Al₃RuZr₂ (No. 166) was studied in PBEsol, where its basal-plane ρλ equals 16.22 10⁻¹⁶ Ω m², its product of resistivity and electron mean free path along the c direction equals 10.40 10⁻¹⁶ Ω m², its Poisson's ratio from the Hill-averaged bulk and shear moduli equals 0.271, its longitudinal wave velocity of the polycrystalline aggregate equals 6.442 km/s, its vt (polycrystal) equals 3.611 km/s and its θD from the mean sound velocity equals 467.4 K.
Within r2SCAN, AuLa₂ (No. 166) (on the lattice of La2Rh) is found to have a basal-plane ρλ of 16.38 10⁻¹⁶ Ω m² and a product of resistivity and electron mean free path along the c direction of 15.53 10⁻¹⁶ Ω m².
AuMgZr₂ (No. 99) (on the lattice of MgZr2Rh) was studied in PBEsol, where its basal-plane ρλ equals 16.30 10⁻¹⁶ Ω m² and its product of resistivity and electron mean free path along the c direction equals 14.48 10⁻¹⁶ Ω m².
Within r2SCAN, Cd₂Cu (No. 139) is found to have a basal-plane ρλ of 10.02 10⁻¹⁶ Ω m² and a product of resistivity and electron mean free path along the c direction of 9.561 10⁻¹⁶ Ω m².
Within r2SCAN, AlAuMo (No. 107) (on the lattice of NbAuAl) is found to have a basal-plane ρλ of 10.81 10⁻¹⁶ Ω m² and a product of resistivity and electron mean free path along the c direction of 24.14 10⁻¹⁶ Ω m².
Within r2SCAN, AgMgPd₂ (No. 123) is found to have a basal-plane ρλ of 14.15 10⁻¹⁶ Ω m² and a product of resistivity and electron mean free path along the c direction of 13.06 10⁻¹⁶ Ω m².
Within PBEsol, NbZn₂Zr₃ (No. 123) is found to have a basal-plane ρλ of 8.476 10⁻¹⁶ Ω m², a product of resistivity and electron mean free path along the c direction of 20.76 10⁻¹⁶ Ω m², a Poisson's ratio from the Hill-averaged bulk and shear moduli of 0.341, a longitudinal wave velocity of the polycrystalline aggregate of 4.818 km/s, a vt (polycrystal) of 2.366 km/s and a θD from the mean sound velocity of 299.1 K.
AgCu2Al (I-4m2) was studied in r2SCAN, where its basal-plane ρλ equals 7.780 10⁻¹⁶ Ω m² and its product of resistivity and electron mean free path along the c direction equals 8.791 10⁻¹⁶ Ω m².